Formula; Space group; System; Functional; Remark; Result
TeAsCl; P63mc; +2.4% uniaxial strain along [1-100], other dimensions held; HSE06+D3; -; "computed direct band gap 1.783 eV; elastic strain energy 3.377 meV per atom; applied uniaxial stress (σ > 0 for tension) 1.756 GPa"
Ag6Ga; C2/m; -; r²SCAN; -; minimum optical phonon frequency ω_min at the Γ point (imaginary modes negative) 56.87 cm^-1
HfV3N2; Amm2; at the lattice parameters of HfZr3N2; r²SCAN; doubtful; "mean nearest-neighbor separation 2.148 Å; ⟨d_NN⟩ (V site, 3-fold coordination) 2.240 Å"
Li3PS4; P-43m; -; HSE06+BSE; -; "binding energy of the lowest Q = 0 exciton 1.640 eV; refractive index n at 589 nm with electron-hole interaction 1.863"